Calculated properties

* BaCaAsF in P4/nmm, (100) slab, 9.4 Å film: SevenNet-l3i5+D3(BJ) (machine-learned potential) surface energy σ 0.53 J/m^2
* CoSeS in P213, (001) slab, 8.3 Å film: vdW-DF-cx vacuum work function 4.64 eV
* Ag-Zn-Al compound Ag3Zn2Al6 in R-3m: AM05 density of states within about 0.4 eV of the Fermi energy 0.333 states/eV per atom
* Sc-Mn-Ni compound Sc2MnNi2 in C2/m, neutral Mn-on-Sc antisite, 30-atom cell, from the pure elements: MACE-MPA-0 (machine-learned potential) formation energy E_f 1.37 eV
* NbAuAl in P-6m2, neutral Au-on-Nb antisite, 36-atom cell: HSE06 density of states within about 0.4 eV of the Fermi energy 0.391 states/eV per atom
* V-Mo-Cr compound V2MoCr in Fm-3m, Nb replacing Mo, 1 in 8: PBEsol density of states within about 0.4 eV of the Fermi energy 1.010 states/eV per atom
* Sc-Ru-Pt compound Sc3Ru2Pt in P-3m1, neutral Sc vacancy (next to 4 Pt and 4 Ru), 36-atom cell, from the pure elements: LDA (remark: doubtful: it includes the strain energy of another functional's geometry) formation energy E_f 4.98 eV
* yttrium rhodium boride (YRh3B2) in P6/mmm, S replacing B, 1 in 12: PET-OMat-S (machine-learned potential) energy of substitution 0.49 eV